{"formula": "As₃FO₁₂Sr₅ apatite", "xc": "an optimally tuned hybrid (PBE-based, with a spin-orbit correction)", "computed difference between the minimum direct gap and the fundamental gap with the optimally tuned hybrid functional [eV]": 0.03}
{"formula": "CdI2-type hafnium diselenide", "xc": "an optimally tuned hybrid (PBE-based, with a spin-orbit correction)", "computed difference between the minimum direct gap and the fundamental gap with the optimally tuned hybrid functional [eV]": 1.04}
{"formula": "AsO₅Ta", "sg": "#29", "xc": "an optimally tuned hybrid (PBE-based, with a spin-orbit correction)", "computed difference between the minimum direct gap and the fundamental gap with the optimally tuned hybrid functional [eV]": 0.00}
{"formula": "antimony sulfobromide", "sg": "#62", "xc": "an optimally tuned hybrid (PBE-based, with a spin-orbit correction)", "computed difference between the minimum direct gap and the fundamental gap with the optimally tuned hybrid functional [eV]": 0.15}
{"formula": "AgKLiS₄Sb", "sg": "#82", "xc": "an optimally tuned hybrid (PBE-based, with a spin-orbit correction)", "computed difference between the minimum direct gap and the fundamental gap with the optimally tuned hybrid functional [eV]": 0.11}
{"formula": "OSeZn₂", "sg": "#122", "xc": "an optimally tuned hybrid (PBE-based, with a spin-orbit correction)", "computed difference between the minimum direct gap and the fundamental gap with the optimally tuned hybrid functional [eV]": 0.02}
{"formula": "thenardite-type cadmium orthosilicate", "xc": "an optimally tuned hybrid (PBE-based, with a spin-orbit correction)", "computed difference between the minimum direct gap and the fundamental gap with the optimally tuned hybrid functional [eV]": 0.11}
{"formula": "O₆Pb₂Ti", "sg": "#60", "xc": "an optimally tuned hybrid (PBE-based, with a spin-orbit correction)", "computed difference between the minimum direct gap and the fundamental gap with the optimally tuned hybrid functional [eV]": 0.00}
{"formula": "Bi₃S₆Sb", "sg": "#11", "xc": "an optimally tuned hybrid (PBE-based, with a spin-orbit correction)", "computed difference between the minimum direct gap and the fundamental gap with the optimally tuned hybrid functional [eV]": 0.08}
{"formula": "L-antimony(III) oxyfluoride", "xc": "an optimally tuned hybrid (PBE-based, with a spin-orbit correction)", "computed difference between the minimum direct gap and the fundamental gap with the optimally tuned hybrid functional [eV]": 0.36}
{"formula": "ordered Sr₀.₂₅Ca₀.₇₅Se", "sg": "#221", "xc": "an optimally tuned hybrid (PBE-based, with a spin-orbit correction)", "computed difference between the minimum direct gap and the fundamental gap with the optimally tuned hybrid functional [eV]": 0.00}
{"formula": "indium phosphate", "sg": "#141", "xc": "an optimally tuned hybrid (PBE-based, with a spin-orbit correction)", "computed difference between the minimum direct gap and the fundamental gap with the optimally tuned hybrid functional [eV]": 0.00}
{"formula": "alpha-sodium aluminate", "sg": "#166", "xc": "an optimally tuned hybrid (PBE-based)", "computed difference between the minimum direct gap and the fundamental gap with the optimally tuned hybrid functional [eV]": 0.00, "tuned amount of Fock exchange in the short range [%]": 35.4, "spread of the Wannier function used for tuning [Å²]": 0.87}